Simulation summary

The (010) surface of TiSnO4 (space group Cmmm) (6.7 Å film) was studied in LDA, where its ionization energy equals 7.82 eV.

Within PBEsol, a nanosheet of ordered InTe₀.₅S₀.₅ is found to have an electron affinity of 3.66 eV.

Within PBE, Ti substituting for Sc in RbCdScN2 (space group P-4m2) (25% Ti) is found to have a lattice constant a of 4.024 Å, a lattice constant c of 6.792 Å, a mean distance from the doped site to its 4 nearest neighbours of 2.050 Å and a change in volume per atom of 0.733 %.

A nanosheet of As₂O₃ (space group Fdd2) (1-layer slab) was studied in MACE-MPA-0 (machine-learned potential) (remark: doubtful: it includes the strain energy of another functional's geometry), where its formation energy equals -1.31 eV/atom.

ThSc₃As₄ (space group Pm3̄m) was studied in r²SCAN, where its volume equals 22.9 Å³/atom.

ZrNb₂(010) (space group Fmmm) (19.7 Å thick) was studied in ADP (force field), where its surface energy equals 1.21 J/m2.

Within PBEsol, TiPdSi₂(010) (space group Pmc2₁) (14.3 Å thick) is found to have a work function of 4.73 eV.

rock-salt CsBr (space group Fm-3m) was studied in PBEsol, where its calculated band gap equals 4.33 eV. Experimentally, CsBr (Pm-3m) has a band gap of 7.3 eV.

The (110) surface of NaLiCl2 (space group P4/mmm) (8.1 Å film) was studied in PBE, where its ionization energy equals 6.73 eV.

Within SevenNet-l3i5 (machine-learned potential), ordered Sc₀.₅Al₀.₅Hf₁.₅Zr₀.₅N (space group P3m1) is found to have a bulk modulus of 127 GPa.

Within LDA, neutral Se on the W site (Se_{W}) (next to 6 Se) in ordered W₀.₅Mo₀.₅Se₁.₅Te₀.₅ (space group P3m1) (relative to the pure elements, supercell of 36 atoms) (remark: doubtful: it includes the strain energy of another functional's geometry) is found to have a formation energy of 4.29 eV.

Within r²SCAN+SOC, PdSn(001) (space group Pnma) (12.6 Å thick) is found to have a density of states within about 0.2 eV of the Fermi level of 0.431 states/eV per atom.

Neutral Y on the Sc site (Y_{Sc}) (site 1 of 2) in YSc₂In₃N₆ (space group Cm) (cell size N_atoms = 24) was studied in PBE, where its calculated widest gap near the Fermi level equals 1.500 eV and its calculated gap between filled and empty levels equals 1.500 eV.

In₉Al₂GaTe₃Se₉ (space group P31m) was studied in PBE+D3(BJ), where its mean electron effective mass equals 0.09 m_e.

Cu substituting for Ni in Ni2SbPS6 (space group P31m) (16.7% Cu) was studied in rev-vdW-DF2 (remark: doubtful: the moment doesn't fit the electron count, so bands are partly filled on this k-mesh), where its calculated gap between filled and empty levels equals 0.000 eV.

polar orthorhombic HfO₂(100) (space group Pca2₁) (10.4 Å thick) was studied in WC, where its electron affinity equals 3.00 eV. Experimentally, HfO2 (phase not stated) has an electron affinity of 2.7 eV.

SnPbSeTe(100) (space group P4/nmm) (8.8 Å thick) was studied in HSE06, where its calculated band gap equals 1.04 eV.

A nanosheet of InTe (space group R3m) (1-layer slab) was studied in r²SCAN, where its mean electron effective mass equals 0.35 m_e.

Within PBEsol, Ca substituting for Sc in LuScSi2O7 (space group C2) (1 in 4) (remark: doubtful: a missing or small moment may come from starting with too little spin, or none) is found to have a net spin moment of the cell of 0.000 μB and a largest spin moment on one atom of 0.000 μB.

β-Ga₂O₃(100) (6.0 Å thick) was studied in LDA (remark: doubtful: it includes the strain energy of another functional's geometry), where its surface energy equals 0.85 J/m2.

Within LDA, ScGa₂ (space group Fd3̄m) (remark: doubtful: it includes the strain energy of another functional's geometry) is found to have a formation energy of -0.58 eV/atom.

Within LDA, ordered Hf₀.₅Zr₀.₅O₂(010) (space group P2₁/m) (3.6 Å thick) (remark: doubtful: it includes the strain energy of another functional's geometry) is found to have a surface energy of 1.24 J/m2.

Within PBE+D3(BJ), a sheet of InGaSSe (space group R3m) (2 layers) is found to have a cleavage energy of 0.31 J/m2.

Within r²SCAN, MoGeSi (space group I4mm) (remark: doubtful) is found to have a density of states within about 0.2 eV of the Fermi level of 0.083 states/eV per atom.